Tl2Ge2O7 (Imma) | HSE06 | assured electron DOS mass m_de calculated with the HSE06 hybrid functional 0.18 m_e | minimum vertical separation between the two lowest conduction bands near the CBM (HSE06, up to 5 eV) 2.52 eV